electron-induced ion-pair dissociation of gaseous WF5(NiPr2) into the WF5⁻ anion and a rearranged NiPr2⁺ cation by ωB97M-V//ωB97X-D3(BJ) (remark: not checked against measurements) => thermochemical threshold at 0 K 5.15 eV
gas-phase dissociative ionization SiCl2(py) + e⁻ → SiCl2⁺ + C5H5N + 2 e⁻, py: pyridine by CCSD(T)//ωB97X-D3(BJ) (remark: not checked against measurements) => thermochemical threshold at 0 K 10.67 eV
the gas-phase dissociative ionization e⁻ + Ni(allyl)(hfac) → Ni(hfac)⁺ + allyl + 2 e⁻, hfac: hexafluoroacetylacetonato by B2GP-PLYP-D3(BJ)//ωB97X-D3(BJ) (remark: not checked against measurements) => thermochemical threshold at 0 K 11.24 eV
gas-phase dissociative ionization e⁻ + CoCp(CO)(NCMe) → CoCp(CO)⁺ + MeCN + 2 e⁻, NCMe: acetonitrile by PBE0-D3(BJ)//ωB97X-D3(BJ) (remark: not checked against measurements; a ground state's spin is unsure) => thermochemical threshold at 0 K 7.72 eV
gas-phase dissociative ionization e⁻ + InF3(OMe2) → InF3⁺ + Me2O + 2 e⁻ by CCSD(T)//ωB97X-D3(BJ) (remark: not checked against measurements) => thermochemical threshold at 0 K 14.49 eV
formation of the MoCl3Br⁺/Cl⁻ ion pair in electron collisions with free MoCl4Br molecules by CCSD(T)//ωB97X-D3(BJ) (remark: not checked against measurements; some of this molecule's thresholds have a large triples correction) => thermochemical threshold at 0 K 7.01 eV
gas-phase dissociative ionization e⁻ + Se(tBu)2 → Se(tBu)⁺ + tBu + 2 e⁻ by CCSD(T)//ωB97X-D3(BJ) (remark: not checked against measurements) => thermochemical threshold at 0 K 10.88 eV
the gas-phase dissociative electron attachment e⁻ + LaH(OiPr)2 → LaH(OiPr)⁻ + OiPr by r2SCAN-D4//ωB97X-D3(BJ) (remark: not checked against measurements) => thermochemical threshold at 0 K 4.13 eV
gas-phase dissociative electron attachment e⁻ + Pd(NH2)(acac) → Pd(acac)⁻ + NH2, acac: acetylacetonato by B2GP-PLYP-D3(BJ)//ωB97X-D3(BJ) (remark: not checked against measurements) => thermochemical threshold at 0 K 1.27 eV
gas-phase dissociative ionization e⁻ + BMe2(hfac) → BMe(hfac) + CH3⁺ + 2 e⁻, hfac: hexafluoroacetylacetonato by ωB97M-V//ωB97X-D3(BJ) (remark: not checked against measurements) => thermochemical threshold at 0 K 11.42 eV
electron attachment to an isolated (SiCl3)2O molecule with dissociation into neutral SiCl3O and the SiCl3⁻ anion, parent molecule: hexachlorodisiloxane by CCSD(T)//ωB97X-D3(BJ) (remark: not checked against measurements) => thermochemical threshold at 0 K 3.12 eV
gas-phase dissociative electron attachment e⁻ + P(NH2)(NHtBu)2 → P(NHtBu)2⁻ + NH2 by PBE0-D3(BJ)//ωB97X-D3(BJ) (remark: not checked against measurements) => thermochemical threshold at 0 K 2.77 eV
gas-phase ion-pair formation e⁻ + InCl2(iPr-amd) → InCl2⁻ + iPr-amd⁺ (rearranged) + e⁻, iPr-amd: N,N'-diisopropylacetamidinato by PBE0-D3(BJ)//ωB97X-D3(BJ) (remark: not checked against measurements) => thermochemical threshold at 0 K 5.89 eV
FeF(CO)2⁻ formation from gaseous FeF(CO)3 by electron-induced dipolar dissociation with loss of CO⁺ by CCSD(T)//ωB97X-D3(BJ) (remark: not checked against measurements; some of this molecule's thresholds have a large triples correction; a ground state's spin is unsure) => thermochemical threshold at 0 K 12.90 eV
gas-phase dissociative electron attachment e⁻ + IrCp(NH3) → Ir(NH3)⁻ (as loosely held pieces) + Cp by CCSD(T)//ωB97X-D3(BJ) (remark: not checked against measurements) => thermochemical threshold at 0 K 2.73 eV
gas-phase dissociative ionization e⁻ + InCl2(NMe3) → InCl(NMe3)⁺ + Cl + 2 e⁻ by CCSD(T)//ωB97X-D3(BJ) (remark: not checked against measurements) => thermochemical threshold at 0 K 10.18 eV
gas-phase dissociative ionization e⁻ + CuCl(PMe3) → Cu(PMe3)⁺ + Cl + 2 e⁻ by CCSD(T)//ωB97X-D3(BJ) (remark: not checked against measurements) => thermochemical threshold at 0 K 10.37 eV
gas-phase dissociative ionization e⁻ + GeCl3(SMe) → GeCl2(SMe)⁺ + Cl + 2 e⁻ by CCSD(T)//ωB97X-D3(BJ) (remark: not checked against measurements) => thermochemical threshold at 0 K 11.43 eV
the gas-phase ion-pair formation e⁻ + CoCp(C2Me2)(CO) → CoCp(CO)⁻ + MeC≡CMe⁺ + e⁻, C2Me2: 2-butyne by PBE0-D3(BJ)//ωB97X-D3(BJ) (remark: not checked against measurements; the double hybrid and the other functionals disagree) => thermochemical threshold at 0 K 9.10 eV
gas-phase dissociative electron attachment e⁻ + VCl3(OtBu) → VCl2(OtBu) + Cl⁻ by B2GP-PLYP-D3(BJ)//ωB97X-D3(BJ) (remark: not checked against measurements) => thermochemical threshold at 0 K -0.12 eV
gas-phase dissociative electron attachment e⁻ + Cr(CO)5(SMe2) → Cr(CO)4(SMe2)⁻ + CO by B2GP-PLYP-D3(BJ)//ωB97X-D3(BJ) (remark: not checked against measurements; spin-contaminated) => thermochemical threshold at 0 K 0.87 eV
gas-phase ion-pair formation e⁻ + NiH(iPr-amd) → NiH⁻ + iPr-amd⁺ (rearranged) + e⁻, iPr-amd: N,N'-diisopropylacetamidinato by B2GP-PLYP-D3(BJ)//ωB97X-D3(BJ) (remark: not checked against measurements; a ground state's spin is unsure) => thermochemical threshold at 0 K 8.56 eV
gas-phase DEA reaction CHF2CF2CHF2 + e⁻ → CHF2CF2CHF + F⁻, parent molecule: 1,1,2,2,3,3-hexafluoropropane by CCSD(T)//ωB97X-D3(BJ) (remark: not checked against measurements) => thermochemical threshold at 0 K 1.67 eV
the gas-phase dissociative ionization e⁻ + Ti(NMe2)3(OSiH3) → Ti(NMe2)2(OSiH3) + NMe2⁺ (rearranged) + 2 e⁻ by PBE0-D3(BJ)//ωB97X-D3(BJ) (remark: not checked against measurements) => thermochemical threshold at 0 K 9.09 eV
gas-phase ion-pair formation e⁻ + Pd(OH)(hfac) → Pd(hfac)⁺ + OH⁻ + e⁻, hfac: hexafluoroacetylacetonato by B2GP-PLYP-D3(BJ)//ωB97X-D3(BJ) (remark: not checked against measurements) => thermochemical threshold at 0 K 9.39 eV
gas-phase dissociative ionization e⁻ + La(NHMe)3 → La(NHMe)2⁺ (rearranged) + NHMe + 2 e⁻ by ωB97M-V//ωB97X-D3(BJ) (remark: not checked against measurements) => thermochemical threshold at 0 K 8.31 eV
gas-phase dissociative ionization e⁻ + LaCl3(PMe3) → LaCl3 + PMe3⁺ + 2 e⁻ by B2GP-PLYP-D3(BJ)//ωB97X-D3(BJ) (remark: not checked against measurements) => thermochemical threshold at 0 K 9.12 eV
gas-phase ion-pair formation e⁻ + V(OH)(OEt)3 → V(OEt)3⁺ + OH⁻ + e⁻ by r2SCAN-D4//ωB97X-D3(BJ) (remark: not checked against measurements) => thermochemical threshold at 0 K 8.61 eV
electron-induced ion-pair dissociation of gaseous SiH(NiPr2) into the SiH⁻ anion and a rearranged NiPr2⁺ cation by CCSD(T)//ωB97X-D3(BJ) (remark: not checked against measurements) => thermochemical threshold at 0 K 7.49 eV
gas-phase dissociative electron attachment e⁻ + YPhCl2 → YPhCl + Cl⁻ by B2GP-PLYP-D3(BJ)//ωB97X-D3(BJ) (remark: not checked against measurements) => thermochemical threshold at 0 K 1.83 eV
gas-phase dissociative ionization e⁻ + Co(acac)(C4H6) → Co(C4H6) + acac⁺ (rearranged) + 2 e⁻, acac: acetylacetonato, ligand: butadiene by B2GP-PLYP-D3(BJ)//ωB97X-D3(BJ) (remark: not checked against measurements; a ground state's spin is unsure) => thermochemical threshold at 0 K 12.76 eV
the gas-phase ion-pair formation e⁻ + BCl2(NMe2) → BCl2⁻ + NMe2⁺ (rearranged) + e⁻ by B2GP-PLYP-D3(BJ)//ωB97X-D3(BJ) (remark: not checked against measurements) => thermochemical threshold at 0 K 9.85 eV